First-principles data

[GGA-PBEsol] Ti₂CSi (Imm2): frequency of the lowest Γ-point optical mode (negative values denote imaginary frequencies) = 213.5 cm-1
[PET-OMAD-S (machine-learned potential)] NiBi₂ (C2/m): frequency of the lowest Γ-point optical mode (negative values denote imaginary frequencies) = 54.51 cm-1
[HSE06 hybrid DFT] RbTl₂NbSe₄ (I4̄2m), 2 GPa: frequency of the lowest Γ-point optical mode (negative values denote imaginary frequencies) = 26.33 cm-1
[PET-OMat-S (machine-learned potential)] InAl3AsP3 (Amm2): frequency of the lowest Γ-point optical mode (negative values denote imaginary frequencies) = 52.55 cm-1
[PET-OMAD-S+D3(BJ) (machine-learned potential)] chalcopyrite AgGaTe₂, shear strain of +1.2% between the [100] and [001] directions: frequency of the lowest Γ-point optical mode (negative values denote imaginary frequencies) = 26.85 cm-1
[PET-OMat-S (machine-learned potential)] In₇P₂As₂Sb₃ (R3m), uniaxial [0001] strain of -1.2%: frequency of the lowest Γ-point optical mode (negative values denote imaginary frequencies) = 20.00 cm-1
[GGA-PBEsol] SrYCd4 (I-4m2): frequency of the lowest Γ-point optical mode (negative values denote imaginary frequencies) = 33.32 cm-1
[r2SCAN meta-GGA] In₂BiSbSe₄ (P2/m), (001) in-plane biaxial strain of +1.6%, no out-of-plane cell relaxation: frequency of the lowest Γ-point optical mode (negative values denote imaginary frequencies) = -62.36 cm-1
[GGA-PBEsol] Hf₃CN₂ (Immm), in the unit cell of Hf₃BN₂: frequency of the lowest Γ-point optical mode (negative values denote imaginary frequencies) = 126.8 cm-1
[HSE06 hybrid DFT] ZnGaAlS2O2 (C2), +2% biaxial strain in the (001) plane, other dimensions held: frequency of the lowest Γ-point optical mode (negative values denote imaginary frequencies) = 98.12 cm-1
[r2SCAN meta-GGA] AuAl (P6̄m2): frequency of the lowest Γ-point optical mode (negative values denote imaginary frequencies) = 180.2 cm-1
[PET-OMat-S (machine-learned potential)] MnNi₃S₄ (P4̄3m): frequency of the lowest Γ-point optical mode (negative values denote imaginary frequencies) = 110.2 cm-1
[r2SCAN meta-GGA] Ra₂LaBiO₆ (C2/m): frequency of the lowest Γ-point optical mode (negative values denote imaginary frequencies) = 34.71 cm-1, ⟨ε_∞⟩ = 4.500, direction-averaged n(0) = 2.121
[Stillinger-Weber (force field)] Cd₂Hg₄Se₃S₃ (P1): frequency of the lowest Γ-point optical mode (negative values denote imaginary frequencies) = 56.71 cm-1
[HSE06 hybrid DFT] LaPdGa₂Al₄ (P4/mmm): frequency of the lowest Γ-point optical mode (negative values denote imaginary frequencies) = 77.61 cm-1
[GGA-PBEsol] KNbS₂ (P6̄m2): frequency of the lowest Γ-point optical mode (negative values denote imaginary frequencies) = 116.6 cm-1, ⟨ε_∞⟩ = 10.46, direction-averaged n(0) = 3.233
[GGA-PBEsol] hexagonal Ga₂S₃, ε_biax = -1% in the (0001) plane: frequency of the lowest Γ-point optical mode (negative values denote imaginary frequencies) = 42.40 cm-1, ⟨ε_∞⟩ = 6.395, direction-averaged n(0) = 2.529, double refraction (n_e − n_o) = 0.039 [measured: unstrained Ga2S3 (β, monoclinic, Cc): size of the birefringence = 0.0239 (single crystal); unstrained Ga2S3 (γ, F-43m): electronic permittivity = 5.8 (298 K, infrared reflectivity)]
[HSE06+D3(BJ)] YZnNS (R3̄m): frequency of the lowest Γ-point optical mode (negative values denote imaginary frequencies) = 59.17 cm-1
[GGA-PBEsol] Fr₂MnI₂Cl₄ (I4/mmm), ε_biax = -1% in the (001) plane: frequency of the lowest Γ-point optical mode (negative values denote imaginary frequencies) = 32.64 cm-1
[r2SCAN meta-GGA] PbLaAgSeTe₂ (Cmcm): frequency of the lowest Γ-point optical mode (negative values denote imaginary frequencies) = -31.62 cm-1, ⟨ε_∞⟩ = 11.76, direction-averaged n(0) = 3.430
[PET-OMat-S (machine-learned potential)] ordered Ga₀.₅Al₀.₅N (I4̄2d), ε_biax = -2.25% in the (001) plane: frequency of the lowest Γ-point optical mode (negative values denote imaginary frequencies) = 208.9 cm-1, directionally averaged lattice thermal conductivity κ_L at 300 K = 94.16 W m⁻¹ K⁻¹, phonon thermal conductivity perpendicular to the c-axis at 300 K = 90.03 W m⁻¹ K⁻¹, κ_L,c(300 K) = 102.4 W m⁻¹ K⁻¹, Tr(κ_L)/3 at 300 K with zero isotopic mass variance = 99.32 W m⁻¹ K⁻¹
[GGA-PBEsol] kesterite Ag₂ZnSiS₄, [110] axis strained by +1.6%, remaining dimensions unchanged: frequency of the lowest Γ-point optical mode (negative values denote imaginary frequencies) = 33.00 cm-1
[MACE-MPA-0 (machine-learned potential)] PtRhSi (F4̄3m): frequency of the lowest Γ-point optical mode (negative values denote imaginary frequencies) = 202.1 cm-1
[DFT-LDA] MgInBr₂Cl (P4/mmm), uniaxial [110] strain of +2%: frequency of the lowest Γ-point optical mode (negative values denote imaginary frequencies) = -38.73 cm-1
[r2SCAN meta-GGA] SrYAuS₃ (Cmcm): frequency of the lowest Γ-point optical mode (negative values denote imaginary frequencies) = -28.75 cm-1, ⟨ε_∞⟩ = 6.417, direction-averaged n(0) = 2.533
[r2SCAN meta-GGA] sinoite (Si₂N₂O), ε_biax = +1.5% in the (001) plane: frequency of the lowest Γ-point optical mode (negative values denote imaginary frequencies) = 186.7 cm-1, directionally averaged lattice thermal conductivity κ_L at 300 K = 105.6 W m⁻¹ K⁻¹, Tr(κ_L)/3 at 300 K with zero isotopic mass variance = 107.6 W m⁻¹ K⁻¹
[HSE06 hybrid DFT] Te₃SeO₈ (C2), 8 GPa: frequency of the lowest Γ-point optical mode (negative values denote imaginary frequencies) = 66.98 cm-1
[GGA-PBEsol] CdPtSn₂O₆ (Cmmm), 6 GPa: frequency of the lowest Γ-point optical mode (negative values denote imaginary frequencies) = 71.20 cm-1
[r2SCAN meta-GGA] MgAl3O (Pm-3m): frequency of the lowest Γ-point optical mode (negative values denote imaginary frequencies) = -330.8 cm-1
[r2SCAN meta-GGA] FeB2 (Pnma), at 5 GPa: frequency of the lowest Γ-point optical mode (negative values denote imaginary frequencies) = 254.7 cm-1, directionally averaged lattice thermal conductivity κ_L at 300 K = 57.91 W m⁻¹ K⁻¹, Tr(κ_L)/3 at 300 K with zero isotopic mass variance = 60.78 W m⁻¹ K⁻¹
[GGA-PBEsol] BaSrLa₂Pt₈ (Immm): frequency of the lowest Γ-point optical mode (negative values denote imaginary frequencies) = 40.09 cm-1
[PET-MAD-S 1.6 (machine-learned potential)] RbBr₂ (C2/m): frequency of the lowest Γ-point optical mode (negative values denote imaginary frequencies) = 27.18 cm-1